First-principles data

crystal	case	method	remark	absolute electrostatic potential energy difference between the vacuum regions on either side of the slab [eV]
slab model of the monoclinic Hf$_{0.5}$Zr$_{0.5}$O$_{2}$ ($\bar{1}$11) surface (P21/c, free-standing, 8 cation layers)	Hf/Zr/Hf/Zr plane sequence, 4 O replaced per side per 44 Å² cell, with 2 F for every O removed	PBEsol on r²SCAN+rVV10 geometries	not checked against measurements	0.02